Q: What does HSE06-D3(BJ)//r2SCAN+rVV10 give for the etch step (*O)3Si(NH2) + HF(g) → (*O)3SiF + NH3(g) (HF replacing NH2) on low-cristobalite SiO2(101) with 4.9 NH2 per square nanometre (computational cell spanning 1.63 nm² in the surface plane) (remark: not checked against measurements; the surface is metastable, as it has a lower form)?
A: The adsorption energy before reaction (negative if bound) is -0.66 eV, the reaction energy (from the separated reactants to the separated products) is -0.62 eV, the reaction energy (from the separated reactants to the separated products, at the best site found) is -0.76 eV, the reaction energy (from the separated reactants to the adsorbed products, before desorption) is -0.99 eV and the desorption energy of the gaseous product is 0.37 eV.

Q: What does HSE06-D3(BJ)//r2SCAN+rVV10 give for the etch step (*Si)2SiCl2 + F2(g) → (*Si)SiCl2F + *SiF (F2 breaking the Si-Si back bond; once the site has reacted with 1 Cl2) on Si(111), with one Cl on each top Si atom (1.15 nm² cell) (remark: not checked against measurements; an adsorbed atom starts beneath the surface; includes the strain of a crowded layer)?
A: The adsorption energy before reaction (negative if bound) is 0.00 eV.